formula	case	theory	remark	result
Ag interstitial in a-Ni50Zr50	relaxed from the largest voids, site-averaged	PBEsol on r2SCAN geometries	the same calculation in r2SCAN missed its lab check; a learned potential made the glass; single hops understate the barrier to diffusion	lowest single-hop migration barrier 1.26 eV
Na interstitial in a-TiB2	relaxed from the largest voids, site-averaged	r2SCAN	this method missed its lab check; a learned potential made the glass; the glass settled further at some sites; single hops understate the barrier to diffusion	lowest single-hop migration barrier 3.91 eV
an extra Ge atom in amorphous Ru70Ta30	relaxed from the largest voids, mean over sites	RPBE on r2SCAN geometries	the same calculation in r2SCAN missed its lab check; a learned potential made the glass; other atoms move most in some hops; single hops understate the barrier to diffusion	lowest single-hop migration barrier 1.22 eV
an extra Ge atom in amorphous Ta50Si20N30	relaxed from the largest voids, mean over sites	RPBE on r2SCAN geometries	the same calculation in r2SCAN missed its lab check; a learned potential made the glass; the glass settled further at some sites; single hops understate the barrier to diffusion	lowest single-hop migration barrier 1.42 eV; insertion energy at the transition state of the easiest hop, with respect to bulk Ge 2.29 eV
V interstitial in a-Ti35Al15N50	relaxed from the largest voids, site-averaged	RPBE on r2SCAN geometries	the same calculation in r2SCAN missed its lab check; a learned potential made the glass; a lower path may be missing; other atoms move most in some hops; single hops understate the barrier to diffusion	lowest single-hop migration barrier 1.47 eV; insertion energy at the transition state of the easiest hop, with respect to bulk V 2.08 eV
Sb interstitial in a-Ru72B28	relaxed from the largest voids, site-averaged	r2SCAN	this method missed its lab check; a learned potential made the glass; other atoms move most in some hops; single hops understate the barrier to diffusion	lowest single-hop migration barrier 1.86 eV
an extra Ta atom in amorphous Cu50Zr50	relaxed from the largest voids, mean over sites	PBEsol on r2SCAN geometries	the same calculation in r2SCAN missed its lab check; a learned potential made the glass; single hops understate the barrier to diffusion	lowest single-hop migration barrier 0.92 eV
an extra Y atom in amorphous Ir45Ta55	relaxed from the largest voids, mean over sites	r2SCAN	this method missed its lab check; a learned potential made the glass; single hops understate the barrier to diffusion	lowest single-hop migration barrier 3.10 eV
an extra Ta atom in amorphous Zr41Si11N48	relaxed from the largest voids, mean over sites	PBEsol on r2SCAN geometries	the same calculation in r2SCAN missed its lab check; a learned potential made the glass; other atoms move most in some hops; some hops don't start from their lowest state; the glass settled further at some sites; single hops understate the barrier to diffusion	lowest single-hop migration barrier 1.09 eV; insertion energy at the transition state of the easiest hop, with respect to bulk Ta 1.08 eV
Ge interstitial in a-Ta50C25N25	relaxed from the largest voids, site-averaged	r2SCAN	this method missed its lab check; a learned potential made the glass; some hops end in hardly any well; the glass settled further at some sites; single hops understate the barrier to diffusion	lowest single-hop migration barrier 2.19 eV; insertion energy at the transition state of the easiest hop, with respect to bulk Ge 3.25 eV
Mg interstitial in a-ZrB2	relaxed from the largest voids, site-averaged	r2SCAN	this method missed its lab check; a learned potential made the glass; single hops understate the barrier to diffusion	lowest single-hop migration barrier 2.57 eV; insertion energy at the transition state of the easiest hop, with respect to bulk Mg 3.77 eV
Mg interstitial in a-MoN	relaxed from the largest voids, site-averaged	RPBE on r2SCAN geometries	the same calculation in r2SCAN missed its lab check; a learned potential made the glass; the glass settled further at some sites; single hops understate the barrier to diffusion	lowest single-hop migration barrier 1.38 eV; insertion energy at the transition state of the easiest hop, with respect to bulk Mg 0.82 eV